Task: estimate the GGA-PBE result for a (100)-oriented orthorhombic TiWO5 surface (Pmn2_1) (9.5 Å thick).
Answer: electron affinity (EA) 5.34 eV

Task: estimate the GGA-PBE result for the (11-20) surface of HfZrN2 (P-6m2) (6.3 Å film) (remark: doubtful: it includes the strain energy of another functional's geometry).
Answer: γ_surf 2.53 J m-2

Task: estimate the r2SCAN+D3(BJ) result for orthorhombic SnO (Pmn2_1).
Answer: unit cell dimension a 3.306 Å, b 5.737 Å, length of lattice vector c 4.050 Å, density 5.825 g/cm^3, avg. NN distance rNN 2.121 Å and average spacing between neighboring layers 5.737 Å
Experimentally, SnO (tetragonal, P4/nmm) has a density of 6.45 g/cm³ (298 K).

Q: What does r²SCAN give for monoclinic La2YAlO6 (P2_1)?
A: The mean atomic volume is 15.0 A^3/atom.

Q: What does r²SCAN give for a neutral Ga vacancy in CaGa2Sb2 (R-3m) (35-atom cell)?
A: The average outward relaxation of the first-neighbor shell around the defect is -0.487 Å and the largest displacement of a host atom is 1.174 Å.

Task: estimate the GGA-PBE result for a (10-10)-oriented delta-AuSn surface (P6_3/mmc) (7.6 Å thick).
Answer: work function φ 4.17 eV

Task: estimate the GGA-PBEsol result for V_{Mg}⁰ in trigonal ordered Cd0.5Mg0.5Te (P3m1) (36-atom host supercell).
Answer: average outward relaxation of the first-neighbor shell around the defect -0.250 Å and largest displacement of a host atom 0.296 Å

Task: estimate the GGA-PBEsol result for orthorhombic ordered Zr0.25Ti0.75GeSi (C222).
Answer: mean atomic volume 15.2 A^3/atom

Q: What does HSE give for a sheet of 1T-HfS2 (P-3m1) (4 layers)?
A: The theoretical Eg (direct) is 2.763 eV.

Q: What does optB88-vdW give for a (100)-oriented orthorhombic Ga2AlSb3 surface (Imm2) (8.7 Å thick)?
A: The electron affinity (EA) is 3.88 eV.

Task: estimate the PET-MAD-S 1.6 (machine-learned potential) result for hexagonal ordered Zr0.25Ti0.75 (P6_3/mmc).
Answer: mean atomic volume 19.1 A^3/atom

Task: estimate the LAK result for the (100) surface of In3AsSb2 (I-4m2) (9.2 Å film) (remark: doubtful: it includes the strain energy of another functional's geometry).
Answer: γ_surf 0.45 J m-2

Q: What does GGA-PBE give for a 2D form of ZrTiTe2P (remark: doubtful: it includes the strain energy of another functional's geometry)?
A: The mixing energy relative to isostructural Ti2Te2P and Zr2Te2P sheets is 24.44 meV per atom.

Q: What does SevenNet-l3i5+D3(BJ) (machine-learned potential) give for a (10-11)-oriented CaAl2Si2-type BaCd2As2 surface (13.9 Å thick)?
A: The γ_surf is 0.80 J m-2.

Task: estimate the GGA-PBE result for B_{i}⁰ in ω-WB2 (48-atom host supercell).
Answer: density of states N(E) averaged over approximately EF ± 0.4 eV 0.274 states/eV per atom

Q: What does PET-OMat-S (machine-learned potential) give for cubic Ta2MoCo (Fm-3m)?
A: The bulk modulus K is 201 GPa.

Q: What does GGA-PBEsol give for a neutral Ga-on-Sb antisite in CuAu-ordered InGaSb2 (P-4m2) (32-atom cell)?
A: The average outward relaxation of the first-neighbor shell around the defect is -0.186 Å and the largest displacement of a host atom is 0.222 Å.

Task: estimate the GW (G₀W₀@PBE) result for SnSiC2 (R3m).
Answer: theoretical band-gap energy 1.49 eV

Task: estimate the GGA-PBEsol result for a (11-20)-oriented rhombohedral NbVCO surface (R3m) (6.1 Å thick).
Answer: work function φ 3.71 eV

Q: What does GGA-PBE give for a 2D form of Sb2SeS2?
A: The electron affinity (EA) is 5.22 eV.

Q: What does r²SCAN give for the (11-20) surface of In2PSb (P3m1) (8.7 Å film)?
A: The VBM depth below vacuum is 5.16 eV.

Q: What does GGA-PBEsol give for a (110)-oriented monoclinic OsCoSb4 surface (P2/m) (11.3 Å thick)?
A: The density of states N(E) averaged over approximately EF ± 0.2 eV is 0.546 states/eV per atom.

Task: estimate the PET-OMAD-S (machine-learned potential) result for trigonal TaVN2 (P321).
Answer: mean atomic volume 10.3 A^3/atom

Q: What does PET-MAD-S 1.6 (machine-learned potential) give for a (100)-oriented orthorhombic Ga2S2Se surface (Imm2) (3.7 Å thick)?
A: The γ_surf is 0.36 J m-2.